Computed values

K2 Se3 Sn1 (space group P-1) by r2SCAN+rVV10 => net spin moment 0.00 μ_B/atom
Au5 Ta1 (space group C2/m) by r2SCAN => net spin moment 0.00 μ_B/atom
Ba4ZnO (space group Cmcm) by r2SCAN => net spin moment 0.00 μ_B/atom
Cs2Sr2(CO3)3 (space group I213) by r2SCAN+rVV10 => net spin moment 0.00 μ_B/atom
Ca5 P8 (space group C2/m) by r2SCAN => net spin moment 0.00 μ_B/atom
O6 Sr1 Te1 Ti1 (space group P312) by r2SCAN => net spin moment 0.00 μ_B/atom
HfTiN (space group P3m1) by r2SCAN => net spin moment 0.08 μ_B/atom
Ag1 Al1 S4 Sn1 (space group I-4) by r2SCAN => net spin moment 0.00 μ_B/atom
Ag1 As1 Ga2 Se2 (space group I-4m2) by r2SCANh => net spin moment 0.00 μ_B/atom
Br1 Ga1 Sr2 (space group Cmcm) by r2SCAN+rVV10 => net spin moment 0.07 μ_B/atom
Fe2 Ge1 Ni8 (space group C2/m) by r2SCAN => net spin moment 0.95 μ_B/atom
Rh3Ge4 (space group Pnma) by r2SCAN => net spin moment 0.00 μ_B/atom
Al1 Cu2 Se3 (space group Cc) by r2SCAN => net spin moment 0.00 μ_B/atom
La12 Mg1 Ni6 (space group Im-3) by r2SCAN+rVV10 => net spin moment 0.00 μ_B/atom
Sr3Zn3Ga (space group C2/m) by r2SCAN (remark: the magnetic order is undecided) => net spin moment 0.04 μ_B/atom
YCoGe (space group Pnma) by r2SCAN+rVV10 => net spin moment 0.00 μ_B/atom